Computed values

AgAsO3 (C2/c) by r2SCAN => calculated least direct gap 1.25 eV
tetragonal rutile tin dioxide by B3LYP => calculated least direct gap 2.83 eV, density 6.75 g/cm³, energy above competing phases -395 meV/atom; vs measured: band gap = 3.7 eV (rutile), density = 6.95 g/cm³ (cassiterite, single crystal)
Gd2HgO4 (C2/m) by HSE06 => calculated least direct gap 3.78 eV, calculated band gap with spin-orbit coupling 3.70 eV
CdIn4P4S (R3m) by HSE06 => calculated least direct gap 1.24 eV, calculated band gap with spin-orbit coupling 1.20 eV
Ga2SbP (I-42d) by HSE06 => calculated least direct gap 1.61 eV, calculated band gap with spin-orbit coupling 1.48 eV
ZrW2O8 (zirconium tungstate) (C2/c) by HSE06 => calculated least direct gap 5.09 eV, density 6.79 g/cm³, energy above competing phases 36 meV/atom; vs measured: ZrW2O8 (P213): band gap = 4.0 eV (powder); ZrW2O8 (cubic, ordered, P213): density = 5.0345 g/cm³ (0.3 K)
Bi4GeSe7 (P-3m1) by HSE06 => calculated least direct gap 0.86 eV
Mg5Se4S (Cmc21) by HSE06 => calculated least direct gap 3.69 eV, density 3.05 g/cm³, energy above competing phases 6 meV/atom